First-principles data

Compound  System  Method  Remark  Thermochemical threshold at 0 K [eV]
electron-induced heterolysis MoOCl(OH) → MoOCl⁺ + OH⁻ in the gas phase  -  r2SCAN-D4//ωB97X-D3(BJ)  not checked against measurements  11.28
ZrCl<sub>3</sub>⁺ formation from gas-phase ZrHCl<sub>3</sub> (e⁻ + ZrHCl<sub>3</sub> → ZrCl<sub>3</sub>⁺ + H + 2e⁻)  -  CCSD(T)//ωB97X-D3(BJ)  not checked against measurements  10.81
the gas-phase dissociative electron attachment e⁻ + SOBr → SBr + O⁻  -  B2GP-PLYP-D3(BJ)//ωB97X-D3(BJ)  not checked against measurements  3.20
gas-phase dissociative electron attachment e⁻ + Pt(MeCp)Me → Pt(MeCp)⁻ (rearranged) + CH3  -  B2GP-PLYP-D3(BJ)//ωB97X-D3(BJ)  not checked against measurements; a ground state's spin is unsure  1.32
gas-phase dissociative ionization e⁻ + GeMeI → GeMe + I⁺ + 2 e⁻  -  r2SCAN-D4//ωB97X-D3(BJ)  not checked against measurements  13.33
the gas-phase dissociative electron attachment e⁻ + ZrFCl3 → ZrFCl2 + Cl⁻  -  r2SCAN-D4//ωB97X-D3(BJ)  not checked against measurements  1.42
the gas-phase dissociative electron attachment e⁻ + V(O)H → VH + O⁻  -  ωB97M-V//ωB97X-D3(BJ)  not checked against measurements; unsure, as CCSD(T) disagrees  4.70
HCOF⁺ formation from gas-phase CH<sub>2</sub>FO (e⁻ + CH<sub>2</sub>FO → HCOF⁺ + H + 2e⁻)  parent molecule: fluoromethoxy radical  ωB97M-V//ωB97X-D3(BJ)  not checked against measurements  12.65
gas-phase dissociative electron attachment e⁻ + C2HF3 → CHF=CF⁻ + F  parent molecule: trifluoroethylene  CCSD(T)//ωB97X-D3(BJ)  not checked against measurements  3.41
I-loss channel forming BaI⁻ in DEA to gaseous BaI<sub>2</sub>  -  B2GP-PLYP-D3(BJ)//ωB97X-D3(BJ)  not checked against measurements  2.60
the gas-phase dissociative ionization e⁻ + GeH2(SMe2) → GeH(SMe2)⁺ + H + 2 e⁻  -  r2SCAN-D4//ωB97X-D3(BJ)  not checked against measurements  9.26
gas-phase dissociative electron attachment e⁻ + PH(OMe) → PH + OCH3⁻  -  r2SCAN-D4//ωB97X-D3(BJ)  not checked against measurements  1.76
the gas-phase ion-pair formation e⁻ + SbMe2 → SbMe⁺ + CH3⁻ + e⁻  -  B2GP-PLYP-D3(BJ)//ωB97X-D3(BJ)  not checked against measurements  10.16
reaction PH<sub>2</sub>Br(g) + e⁻ → PHBr(g) + H⁻(g)  -  CCSD(T)//ωB97X-D3(BJ)  not checked against measurements  2.54
reaction RuBr<sub>2</sub>(CO)<sub>3</sub>(g) + e⁻ → RuBr(CO)<sub>3</sub>(g) + Br⁻(g)  -  PBE0-D3(BJ)//ωB97X-D3(BJ)  not checked against measurements  -0.74
reaction C<sub>2</sub>HF<sub>5</sub>(g) + e⁻ → CF<sub>3</sub>CHF(g) + F⁻(g)  parent molecule: pentafluoroethane  PBE0-D3(BJ)//ωB97X-D3(BJ)  not checked against measurements  1.66
the gas-phase dissociative electron attachment e⁻ + SnMe3(NC4H8) → SnMe2(NC4H8) + CH3⁻  ligand: pyrrolidino  r2SCAN-D4//ωB97X-D3(BJ)  not checked against measurements  2.61
the gas-phase dissociative ionization e⁻ + CO2 → CO⁺ + O + 2 e⁻  -  ωB97M-V//ωB97X-D3(BJ)  not checked against measurements  19.65
the gas-phase dissociative ionization e⁻ + BEtCl → BEt⁺ (rearranged) + Cl + 2 e⁻  -  r2SCAN-D4//ωB97X-D3(BJ)  not checked against measurements  12.56
neutral F-loss channel leading to rearranged CF<sub>3</sub>CHFCF<sub>2</sub>⁻ in gas-phase DEA to CF<sub>3</sub>CHFCF<sub>3</sub>  parent molecule: 1,1,1,2,3,3,3-heptafluoropropane  PBE0-D3(BJ)//ωB97X-D3(BJ)  not checked against measurements  2.38
the gas-phase ion-pair formation e⁻ + SiHCl3 → SiHCl2⁺ + Cl⁻ + e⁻  -  r2SCAN-D4//ωB97X-D3(BJ)  not checked against measurements  8.96
gas-phase dissociative ionization e⁻ + SiCl3(acac) → SiCl2(acac) + Cl⁺ + 2 e⁻  acac: acetylacetonato  r2SCAN-D4//ωB97X-D3(BJ)  not checked against measurements  15.85
Br-loss channel forming GeH<sub>2</sub>Br⁻ in DEA to gaseous GeH<sub>2</sub>Br<sub>2</sub>  -  r2SCAN-D4//ωB97X-D3(BJ)  not checked against measurements  1.08
gas-phase dissociative ionization e⁻ + GeMeBr → GeBr⁺ + CH3 + 2 e⁻  -  PBE0-D3(BJ)//ωB97X-D3(BJ)  not checked against measurements  9.97